Calculated properties

ZrTe4 (space group P4/mcc, no. 124) was studied in Boltzmann equation in r2SCAN (remark: without scattering by electrons; metallic, and in good metals electrons carry most of the heat; the lattice part leaves out scattering by electrons, so may be too high), where its κ_e at 300 K (Wiedemann–Franz, r2SCAN) equals 8.10 W/mK, its ratio of maximum to minimum directional lattice thermal conductivity at 300 K from the Boltzmann transport equation with the r2SCAN functional equals 1.62, its lattice thermal conductivity along the least conductive direction at 300 K (r2SCAN) equals 3.28 W/mK and its lattice thermal conductivity (κ_xx + κ_yy + κ_zz)/3 at 300 K (r2SCAN, BTE) equals 3.96 W/mK.

BiCu3Se4 (space group I-42m) was studied in Boltzmann equation in r2SCAN (remark: without scattering by electrons; metallic, and in good metals electrons carry most of the heat; the lattice part leaves out scattering by electrons, so may be too high), where its κ_e at 300 K (Wiedemann–Franz, r2SCAN) equals 11.00 W/mK, its ratio of maximum to minimum directional lattice thermal conductivity at 300 K from the Boltzmann transport equation with the r2SCAN functional equals 1.40, its minimum principal component of κ_ph(300 K) from the BTE at the r²SCAN level equals 1.91 W/mK and its average κ_L (r2SCAN, 300 K) equals 2.42 W/mK.

Ge3Te4 (space group R-3m, no. 166) was studied in Boltzmann equation in the hybrid HSE06+D3 (remark: without scattering by electrons; metallic, and in good metals electrons carry most of the heat; the lattice part leaves out scattering by electrons, so may be too high), where its κ_e at 300 K (Wiedemann–Franz, r2SCAN) equals 10.00 W/mK, its ratio of largest to smallest principal lattice thermal conductivity at 300 K from the phonon Boltzmann equation at the HSE06 level equals 2.42, its lowest principal lattice thermal conductivity (LTC) at 300 K from an HSE06 phonon BTE calculation equals 1.37 W/mK and its directionally averaged HSE06 κ_L at 300 K equals 2.66 W/mK.

Cu3GaS4 (space group I-42m, no. 121) was studied in r2SCAN (remark: without scattering by electrons; metallic, and in good metals electrons carry most of the heat; the lattice part leaves out scattering by electrons, so may be too high), where its electronic contribution to the thermal conductivity at 300 K (Wiedemann–Franz law) equals 26.00 W/mK, its phononic thermal conductivity κ_ph parallel to the crystallographic a axis at 300 K from the BTE at the r2SCAN level equals 21.03 W/mK, its lattice thermal cond. κ_latt ∥ b (T = 300 K, r2SCAN, Boltzmann eq.) equals 21.03 W/mK, its κ_ph ∥ c (300 K, BTE, r2SCAN) equals 22.44 W/mK, its direction-averaged phonon thermal conductivity of the isotopically pure crystal at 300 K from the Boltzmann transport equation with r2SCAN equals 21.89 W/mK and its lattice thermal conductivity along the most conductive direction at 300 K (BTE, r2SCAN) equals 22.44 W/mK.

Within r2SCAN+rVV10, Sc2SiTe (space group R-3m, no. 166) (remark: without scattering by electrons; metallic, and in good metals electrons carry most of the heat; the lattice part leaves out scattering by electrons, so may be too high) is found to have a κ_e at 300 K (Wiedemann–Franz, r2SCAN) of 34.00 W/mK, a phononic thermal conductivity κ_ph parallel to the crystallographic a axis at 300 K from the BTE at the r2SCAN level of 10.37 W/mK, a lattice thermal cond. κ_latt ∥ b (T = 300 K, r2SCAN, Boltzmann eq.) of 10.37 W/mK, a κ_ph ∥ c (300 K, BTE, r2SCAN) of 10.29 W/mK, a direction-averaged phonon thermal conductivity of the isotopically pure crystal at 300 K from the Boltzmann transport equation with r2SCAN of 10.84 W/mK and a lattice thermal conductivity along the most conductive direction at 300 K (BTE, r2SCAN) of 10.37 W/mK.

Hf2AlN MAX phase (space group P63/mmc) was studied in HSE06 (remark: without scattering by electrons; metallic, and in good metals electrons carry most of the heat; the lattice part leaves out scattering by electrons, so may be too high), where its κ_e at 300 K (Wiedemann–Franz, r2SCAN) equals 40.00 W/mK, its κ_ph(300 K) along a from HSE06 Boltzmann transport calculations equals 32.91 W/mK, its HSE06 phonon thermal conductivity in the b direction at 300 K from Boltzmann transport theory equals 32.91 W/mK, its lattice part of the thermal conductivity parallel to c at 300 K (Boltzmann transport theory, HSE06 hybrid DFT) equals 16.64 W/mK, its average isotopically pure lattice thermal conductivity at 300 K (BTE, HSE06) equals 28.84 W/mK and its phonon thermal conductivity in the direction of highest conductivity at 300 K from HSE06 Boltzmann transport calculations equals 32.91 W/mK.

Ba3Nb4O12 (space group Im-3m, no. 229) was studied in r2SCAN (remark: without scattering by electrons; metallic, and in good metals electrons carry most of the heat; the lattice part leaves out scattering by electrons, so may be too high), where its electronic contribution to the thermal conductivity at 300 K (Wiedemann–Franz law) equals 39.00 W/mK, its phononic thermal conductivity κ_ph parallel to the crystallographic a axis at 300 K from the BTE at the r2SCAN level equals 9.35 W/mK, its lattice thermal cond. κ_latt ∥ b (T = 300 K, r2SCAN, Boltzmann eq.) equals 9.35 W/mK, its κ_ph ∥ c (300 K, BTE, r2SCAN) equals 9.35 W/mK, its direction-averaged phonon thermal conductivity of the isotopically pure crystal at 300 K from the Boltzmann transport equation with r2SCAN equals 9.38 W/mK and its lattice thermal conductivity along the most conductive direction at 300 K (BTE, r2SCAN) equals 9.35 W/mK.

Nb3N2 (space group R-3c, no. 167) was studied in Boltzmann equation in r2SCAN (remark: without scattering by electrons; metallic, and in good metals electrons carry most of the heat; the lattice part leaves out scattering by electrons, so may be too high), where its κ_e at 300 K (Wiedemann–Franz, r2SCAN) equals 16.00 W/mK, its ratio of maximum to minimum directional lattice thermal conductivity at 300 K from the Boltzmann transport equation with the r2SCAN functional equals 1.01, its minimum principal component of κ_ph(300 K) from the BTE at the r²SCAN level equals 57.20 W/mK and its average κ_L (r2SCAN, 300 K) equals 57.65 W/mK.

ordered Ti2Ga0.5Al0.5N (space group P-6m2, no. 187) was studied in Boltzmann equation in r2SCAN (remark: without scattering by electrons; metallic, and in good metals electrons carry most of the heat; the lattice part leaves out scattering by electrons, so may be too high), where its κ_e at 300 K (Wiedemann–Franz, r2SCAN) equals 32.00 W/mK, its ratio of maximum to minimum directional lattice thermal conductivity at 300 K from the Boltzmann transport equation with the r2SCAN functional equals 2.47, its minimum principal component of κ_ph(300 K) from the BTE at the r²SCAN level equals 10.02 W/mK and its average κ_L (r2SCAN, 300 K) equals 19.82 W/mK.

TiMoN2 (space group Pmmn) was studied in r2SCAN (remark: without scattering by electrons; metallic, and in good metals electrons carry most of the heat; the lattice part leaves out scattering by electrons, so may be too high), where its electronic contribution to the thermal conductivity at 300 K (Wiedemann–Franz law) equals 28.00 W/mK, its phononic thermal conductivity κ_ph parallel to the crystallographic a axis at 300 K from the BTE at the r2SCAN level equals 65.85 W/mK, its lattice thermal cond. κ_latt ∥ b (T = 300 K, r2SCAN, Boltzmann eq.) equals 54.18 W/mK, its κ_ph ∥ c (300 K, BTE, r2SCAN) equals 42.64 W/mK, its direction-averaged phonon thermal conductivity of the isotopically pure crystal at 300 K from the Boltzmann transport equation with r2SCAN equals 65.72 W/mK and its lattice thermal conductivity along the most conductive direction at 300 K (BTE, r2SCAN) equals 65.85 W/mK.

Within HSE06, HfTe4 (space group P4/mcc) (remark: without scattering by electrons; metallic, and in good metals electrons carry most of the heat; the lattice part leaves out scattering by electrons, so may be too high) is found to have a κ_e at 300 K (Wiedemann–Franz, r2SCAN) of 9.30 W/mK, a κ_ph(300 K) along a from HSE06 Boltzmann transport calculations of 2.83 W/mK, a HSE06 phonon thermal conductivity in the b direction at 300 K from Boltzmann transport theory of 2.83 W/mK, a lattice part of the thermal conductivity parallel to c at 300 K (Boltzmann transport theory, HSE06 hybrid DFT) of 4.83 W/mK, an average isotopically pure lattice thermal conductivity at 300 K (BTE, HSE06) of 3.53 W/mK and a phonon thermal conductivity in the direction of highest conductivity at 300 K from HSE06 Boltzmann transport calculations of 4.83 W/mK.

Within r2SCAN, Hf2InN (space group P63/mmc) (remark: without scattering by electrons; metallic, and in good metals electrons carry most of the heat; the lattice part leaves out scattering by electrons, so may be too high) is found to have an electronic contribution to the thermal conductivity at 300 K (Wiedemann–Franz law) of 31.00 W/mK, a phononic thermal conductivity κ_ph parallel to the crystallographic a axis at 300 K from the BTE at the r2SCAN level of 21.76 W/mK, a lattice thermal cond. κ_latt ∥ b (T = 300 K, r2SCAN, Boltzmann eq.) of 21.76 W/mK, a κ_ph ∥ c (300 K, BTE, r2SCAN) of 11.62 W/mK, a direction-averaged phonon thermal conductivity of the isotopically pure crystal at 300 K from the Boltzmann transport equation with r2SCAN of 19.42 W/mK and a lattice thermal conductivity along the most conductive direction at 300 K (BTE, r2SCAN) of 21.76 W/mK.

CuGeAsTe (space group R3m) was studied in r2SCAN+rVV10 (remark: without scattering by electrons; metallic, and in good metals electrons carry most of the heat; the lattice part leaves out scattering by electrons, so may be too high), where its κ_e at 300 K (Wiedemann–Franz, r2SCAN) equals 15.00 W/mK, its phononic thermal conductivity κ_ph parallel to the crystallographic a axis at 300 K from the BTE at the r2SCAN level equals 13.30 W/mK, its lattice thermal cond. κ_latt ∥ b (T = 300 K, r2SCAN, Boltzmann eq.) equals 13.30 W/mK, its κ_ph ∥ c (300 K, BTE, r2SCAN) equals 12.68 W/mK, its direction-averaged phonon thermal conductivity of the isotopically pure crystal at 300 K from the Boltzmann transport equation with r2SCAN equals 13.46 W/mK and its lattice thermal conductivity along the most conductive direction at 300 K (BTE, r2SCAN) equals 13.30 W/mK.

Within Boltzmann equation in r2SCAN+rVV10, Ag3SnTe4 (space group I-42m) (remark: without scattering by electrons; metallic, and in good metals electrons carry most of the heat; the lattice part leaves out scattering by electrons, so may be too high) is found to have a Wiedemann-Franz electronic thermal conductivity κ_el at 300 K in PBEsol with spin-orbit coupling of 12.00 W/mK, a ratio of maximum to minimum directional lattice thermal conductivity at 300 K from the Boltzmann transport equation with the r2SCAN functional of 1.22, a minimum principal component of κ_ph(300 K) from the BTE at the r²SCAN level of 1.33 W/mK and an average κ_lat (r2SCAN+vdW, 300 K) of 1.42 W/mK.

LaRh2P2 (space group P4/nmm, no. 129) was studied in r2SCAN (remark: metallic, and in good metals electrons carry most of the heat), where its electronic contribution to the thermal conductivity at 300 K (Wiedemann–Franz law) equals 13.00 W/mK, its Debye average elastic wave velocity (v_m) equals 3.40 km/s, its max. P-wave velocity V_P over all directions equals 5.86 km/s, its lowest elastic wave velocity along any direction equals 2.81 km/s, its polycrystalline acoustic impedance equals 45.5 MRayl and its Cahill minimum thermal conductivity κ_min at 300 K equals 0.88 W/mK.

Within Boltzmann equation in the hybrid HSE06+D3, Ge5Te6 (space group R-3m) (remark: without scattering by electrons; metallic, and in good metals electrons carry most of the heat; the lattice part leaves out scattering by electrons, so may be too high) is found to have a κ_e at 300 K (Wiedemann–Franz, r2SCAN) of 6.90 W/mK and an average lattice thermal conductivity at 300 K from the Boltzmann transport equation (HSE06) of 2.95 W/mK.